DFT results

rhombohedral ZnInGaO4 [R3m], substitutional Er on the In site
functional: r2SCAN meta-GGA
Bader charge of the Er atom (defect charge 0): 2.21 e

bare Ru(0001) surface versus an amorphous Si3N4 surface with 4.3 NH2 per nm² and 4.3 NH per nm², initial uptake of tetrakis(dimethylamido)titanium after the inhibitor bis(dimethylamino)dimethylsilane (100 Pa; a full layer wherever it stays), precursor partial pressure 10 Pa
functional: transition-state theory on r2SCAN+rVV10 (no better than guessing on published processes)
remark: this method missed its lab check on sticking probabilities; first steps on ideal surfaces, not a film's selectivity; one patch of a glass that a learned potential made; the slab has a lower form; this approach missed its lab check on selectivity; uptake on Ru(0001) may be too high
log10 of the uptake rate on Ru(0001) over that on Si3N4 (150 °C): -12.6
log10 of the uptake rate on Ru(0001) over that on Si3N4 (250 °C): -10.7
log10 of the uptake rate on Ru(0001) over that on Si3N4 (350 °C): -9.4

Si(111), with one H on each top Si atom, band of the Si-H stretch of SiH bonded to three Si (the higher in wavenumber of 2 such; 3 modes per cell) at the reacting site after the step Si-H* + SiMe3(NMe2) → Si-SiMe3* + HNMe2, 1.2 nm² cell
functional: DFT (PBEsol)
remark: the product may have lower forms
harmonic wavenumber (intensity-weighted mean): 2105 cm-1

2H-AlN, Li interstitial, charge state +1
functional: DFT (PBEsol)
on-site force constant of Li (softest direction): 7.1 eV/Å²
on-site force constant of Li (intermediate direction): 10.4 eV/Å²
on-site force constant of Li (stiffest direction): 10.4 eV/Å²

Ag [Fm-3m], In-Pt pair (In on Ag's site and Pt on Ag's site), 108-site supercell
functional: RPBE on rescaled r2SCAN geometries
remark: the same calculation in r2SCAN missed its lab check on indium's pairs in Cu and Ag
binding energy (of the most stable configuration found, positive if they attract): 0.106 eV

reaction SiOF(OH)(g) + e⁻ → SiF(OH)⁻(g) + O(g)
functional: PBE0-D3(BJ)//ωB97X-D3(BJ)
remark: not checked against measurements
thermochemical threshold energy at 0 K: 5.28 eV

B2 YAg, r2SCAN-optimized geometry
functional: HSE06 + Boltzmann transport with a constant relaxation time
remark: the same calculation in r2SCAN missed its lab check on Hall coefficients for a constant mean free path
ordinary weak-field Hall coefficient at 295 K (negative if electron-like): 0.931 ×10⁻¹⁰ m³/C

Y/Ta co-substituted Hf0.5Zr0.5O2 (monoclinic, P21/c) with cation fractions of 6.25% and 6.25%, respectively, on a (001) polar-phase template at +2% epitaxial strain, in its own energetically favored orientation, one Hf14Zr14Y2Ta2O64 quasirandom configuration
functional: DFT-LDA
remark: not checked against measurements
mean static permittivity (at fixed strain): 18.7
static permittivity normal to the film (at fixed strain, with its long axis in the film's plane and its twofold axis in the film's plane): 21.5
mean optical permittivity: 5.13
lowest principal static permittivity (at fixed strain): 15.6
middle principal static permittivity (at fixed strain): 19.1
highest principal static permittivity (at fixed strain): 21.5

gas-phase protolysis Ru(dmpd)2 + HCl → Ru(dmpd)Cl + Hdmpd, Hdmpd: 2,4-dimethyl-1,3-pentadiene, dmpd: 2,4-dimethylpentadienyl
functional: PBE0-D3(BJ)//ωB97X-D3(BJ)
remark: the same calculation in ωB97M-V missed its lab check on activation energies
transition-state enthalpy at 298 K (relative to the separated reactants, singlet path, step 2 of 2): 41.1 kJ/mol

the reaction Mo(OH)* → MoO* + H* on Mo(110)
functional: harmonic transition-state theory on r2SCAN+rVV10//rev-vdW-DF2
remark: the same calculation in rev-vdW-DF2 missed its lab check on barriers
log10 of the forward rate constant in s⁻¹ (200 °C): 7.7
log10 of the forward rate constant in s⁻¹ (300 °C): 8.6
log10 of the forward rate constant in s⁻¹ (400 °C): 9.2
log10 of the backward rate constant in s⁻¹ (300 °C, per site at unit coverages): -2.2

gaseous IrHCl3, name: trichlorohydridoiridium
functional: PBE0-D3(BJ)//ωB97X-D3(BJ)
remark: not checked against measurements
vertical ionization energy: 9.43 eV
adiabatic ionization energy: 9.10 eV
vertical electron affinity: 3.01 eV
adiabatic electron affinity: 3.32 eV
anion vertical detachment energy: 3.57 eV

gaseous Co(NO), name: nitrosylcobalt
functional: B2GP-PLYP-D3(BJ)//ωB97X-D3(BJ)
remark: not checked against measurements; a ground state's spin is unsure; lacks the spin-orbit correction
adiabatic electron affinity: 1.49 eV